Computed values

| Compound | Symmetry | Case | Method | Remark | Specific surface energy [J/m2] |
|---|---|---|---|---|---|
| niobium vanadium carbide (NbV2C) | #63 | (0 1 0) face, thickness t = 4.4 Å | vdW-DF3-opt1 | doubtful: it includes the strain energy of another functional's geometry | 3.1 |